Within DFT-PBEsol, Ti₇Mn₈Ga (space group No. 221) is found to have a formation enthalpy of -0.22 eV atom⁻¹.

Within DFT (r2SCAN), BaTi3Ga5 (space group C2/m) is found to have a formation enthalpy of -0.49 eV atom⁻¹.

SrTi₃Ag₅ (space group No. 63) was studied in DFT (r2SCAN), where its formation enthalpy equals -0.08 eV atom⁻¹.

CaAg2VO4 (space group P1) was studied in r2SCAN+U, where its formation enthalpy equals -2.02 eV atom⁻¹.

Within r2SCAN+rVV10, ScIrS₃ (space group No. 13) is found to have a formation enthalpy of -1.24 eV atom⁻¹.

Within DFT (r2SCAN), FeSn4 (space group P4/mmm) is found to have a formation enthalpy of 0.14 eV atom⁻¹.

YPSe₃ (space group No. 19) was studied in r2SCAN+rVV10, where its formation enthalpy equals -1.10 eV atom⁻¹.

Within r2SCAN+rVV10, CoBTe₃ (space group No. 4) is found to have a formation enthalpy of -0.05 eV atom⁻¹.

Within DFT (r2SCAN), Ba₂Ag₂WTe₅ (space group No. 2) is found to have a formation enthalpy of -0.87 eV atom⁻¹.

Within r2SCAN+rVV10, Ag2Be2SnS5 (space group Cc) is found to have a formation enthalpy of -0.63 eV atom⁻¹.

Within DFT (r2SCAN), CaCo₂P₂ (space group No. 139) is found to have a formation enthalpy of -0.86 eV atom⁻¹.

Within revTPSS, YMg₂Pt (space group No. 63) is found to have a formation enthalpy of -0.64 eV atom⁻¹.